Compound	Symmetry	Functional	Remark	Energy of mixing ΔE_mix (reference states: Ba2IrCu and Ba2IrAu, both in space group R3m) [meV/atom]
Ba4Ir2CuAu	Pm	optPBE-vdW	doubtful: it includes the strain energy of another functional's geometry	-0.827